Q: What does r2SCAN with HSE06 band edges give for a Li substitutional on B (Li<sub>B</sub>) in zinc blende boron phosphide in F-43m (remark: such peaks were too low in GaN)?
A: The E<sub>em</sub> (radiative e⁻ capture, initial charge 0) is 1.07 eV.

Q: What does r2SCAN meta-GGA give for an In atom (bonded to 5 O; 2.07 Å from the defect) at an O vacancy (charge +2; the missing O was bonded to 2 In, 1 Ga and 1 Zn; nearest metals In at 2.1 Å, Ga at 2.2 Å, In at 2.3 Å, Zn at 2.6 Å and In at 3.2 Å) in amorphous In-Ga-Zn oxide (In:Ga:Zn = 2:3:1) (remark: such values missed their lab check, which had only other elements; a learned potential made the glass)?
A: The nuclear quadrupole interaction constant C_Q(¹¹⁵In) is -206 MHz and the EFG tensor asymmetry is 0.72.

Q: What does HISS + transition-state theory with r2SCAN prefactors give for interstitial H in amorphous In2O3 (in cells of 150 atoms) (150-atom sample no. 3) (remark: a learned potential made the glass; the activation energy is too high, to judge by measurements on In-Ga-Zn oxides)?
A: The lg(D / cm² s⁻¹) at 100 °C for q = +1 is -18.5, the lg(D / cm² s⁻¹) at 200 °C for q = +1 is -15.1, the lg(D / cm² s⁻¹) at 300 °C for q = +1 is -13.0 and the lg(D / cm² s⁻¹) at 400 °C for q = +1 is -11.5.

Task: estimate the HSE06 on r2SCAN geometries result for an O atom (bonded to 2 Ga and 2 Zn; 3.38 Å from the defect) at an O vacancy holding two H (charge +2; as one H on metal and a hydroxyl; the missing O was bonded to 2 Ga and 1 Zn; nearest metals Ga at 1.7 Å, Zn at 2.1 Å, Ga at 2.9 Å, Ga at 3.1 Å and Zn at 3.3 Å) in amorphous InGaZnO_x (In/Ga/Zn molar ratio 1/2/1) (remark: such values missed their lab check; a learned potential made the glass; includes a lasting rearrangement of the glass).
Answer: ¹⁷O quadrupolar coupling constant C_Q 2.33 MHz

Task: estimate the DLPNO-CCSD(T)/CBS//B3LYP-D4 plus ωB97M-V/SMD solvation result for Si–Si bond rupture in aqueous medium with OH⁻ as the etching species (silicon represented by the cluster SiH(SiH<sub>3</sub>)<sub>2</sub>–SiH<sub>3</sub>) (3 additional explicit water molecules, 1 M etchant, associative mechanism) (remark: this method missed its lab check).
Answer: ΔG(separated reactants → product complex) at 25 °C -46.7 kJ/mol

Q: What does harmonic transition-state theory on RPBE//rev-vdW-DF2 give for the reaction SiCl4* → SiCl3* + Cl* on Si-terminated tetragonal MoSi2(112) precovered with 8.1 Cl per nm² (1.24 nm² cell) (remark: the surface itself rearranges; the layer has a lower arrangement that the search missed; the saddle has no imaginary mode on a rigid slab; the layer rearranges into a higher form than its reference, and a lower one may exist; may include a further rebuilding of the surface; the saddle is mainly another motion than the bond's breaking; may be too fast, as any rise to the separated fragments isn't counted; the reactant is unbound in this method, so this means little)?
A: The log10 of the forward rate constant in s⁻¹ at 200 °C is -27.4, the log10 of the forward rate constant in s⁻¹ at 300 °C is -20.5 and the log10 of the forward rate constant in s⁻¹ at 400 °C is -15.7.

Q: What does r2SCAN molecular dynamics give for the recoil ejection of Br from the surface of initially clean Al(111) with 3.6 Br atoms added per nm² (outermost Br atom with 1 Br-Al bond to the surface, recoil along the outward surface normal, 0.83 nm² cell, 0 K) (remark: not checked against measurements)?
A: The estimated asymptotic outward kinetic energy of BrAl for an initial recoil energy of 3.5 eV is 0.05 eV and the estimated asymptotic outward kinetic energy of BrAl for an initial recoil energy of 4.65 eV is 0.82 eV.

Task: estimate the HSE06 hybrid DFT result for Sc on Si's site next to Ti on Si's site in 4H-SiC in P63mc (4H polytype, charge 0, spin 1/2, on the quasi-cubic site of Si and the quasi-cubic site of Si, about C1 symmetry, nucleus: C with 3 Si at 1.86 to 1.88 Å and 1 Sc at 2.17 Å, with the most spin).
Answer: smallest-magnitude principal value of the ¹³C hyperfine tensor 6.75 MHz, ¹³C hyperfine principal value A<sub>2</sub> (intermediate in magnitude) 6.83 MHz, principal ¹³C hyperfine coupling constant of largest magnitude 169 MHz and core-polarization contribution to the ¹³C isotropic hyperfine coupling constant -62.3 MHz